First-principles data

crystal, method, "d(Al-Cl), central atom to ligand [Å]", "d(Al-F), central atom to ligand [Å]", q_IAO(Al) of the central atom [e], Bader partial charge on the central aluminum atom [e]
gaseous AlClF2, PBE0-D3(BJ), 2.06, 1.631, 1.56, 2.52